r2SCAN run on Ag2Tl2SiS4 (Fddd, no. 70) finished: electronic contribution to the dielectric constant from r2SCAN = 6.99
r2SCAN run on petedunnite (ZnCaSi2O6) (C2/c, no. 15) finished: electronic contribution to the dielectric constant from r2SCAN = 3.06
r2SCAN run on 2H-AlAuO2 finished: electronic contribution to the dielectric constant from r2SCAN = 7.64
r2SCAN run on AuCuCs2O2 (Imm2, no. 44) finished: electronic contribution to the dielectric constant from r2SCAN = 3.97
r2SCAN run on AgBiSe2 (silver bismuth diselenide) (P-3m1, no. 164) finished: electronic contribution to the dielectric constant from r2SCAN = 17.64
r2SCAN run on LuK3Br6 (R-3c, no. 167) finished: electronic contribution to the dielectric constant from r2SCAN = 2.80
r2SCAN run on Tl3Cu3Nb2S8 (C2) finished: electronic contribution to the dielectric constant from r2SCAN = 6.81
r2SCAN run on Cu2K2GeS4 (I222, no. 23) finished: electronic contribution to the dielectric constant from r2SCAN = 4.91
r2SCAN run on Ca2PH (R-3m) finished: electronic contribution to the dielectric constant from r2SCAN = 6.07
r2SCAN run on BeInAlS4 (Pnma) finished: electronic contribution to the dielectric constant from r2SCAN = 6.28
r2SCAN run on AuLiC2 (P-6m2, no. 187) finished: electronic contribution to the dielectric constant from r2SCAN = 5.33
r2SCAN run on BiSeI (bismuth selenide iodide) (P3m1, no. 156) finished: electronic contribution to the dielectric constant from r2SCAN = 10.26
r2SCAN run on Li2ZnCl4 (I-42m) finished: electronic contribution to the dielectric constant from r2SCAN = 2.61
r2SCAN run on SnAlInCl6 (Pna21, no. 33) finished: electronic contribution to the dielectric constant from r2SCAN = 3.38
r2SCAN run on Ag3SBr (silver sulfobromide) (Pm-3m, no. 221) finished: electronic contribution to the dielectric constant from r2SCAN = 5.99
r2SCAN run on ScHBrCl (P63mc) finished: electronic contribution to the dielectric constant from r2SCAN = 4.74
r2SCAN run on ThCuKS3 (Cmcm, no. 63) finished: electronic contribution to the dielectric constant from r2SCAN = 5.15
r2SCAN run on PTeO3F3 (Cc, no. 9) finished: electronic contribution to the dielectric constant from r2SCAN = 2.28
r2SCAN run on WLiRbO4 (Cc, no. 9) finished: electronic contribution to the dielectric constant from r2SCAN = 2.42
r2SCAN run on MgNaAs (P4/nmm, no. 129) finished: electronic contribution to the dielectric constant from r2SCAN = 6.64
r2SCAN run on CdSr2P2 (Cmc21, no. 36) finished: electronic contribution to the dielectric constant from r2SCAN = 8.02
r2SCAN run on PbKF3 (R3c, no. 161) finished: electronic contribution to the dielectric constant from r2SCAN = 2.52
r2SCAN run on TlCsF3 (R-3, no. 148) finished: electronic contribution to the dielectric constant from r2SCAN = 2.88
r2SCAN run on Ge2HS4Cl (P1, no. 1) finished: electronic contribution to the dielectric constant from r2SCAN = 4.29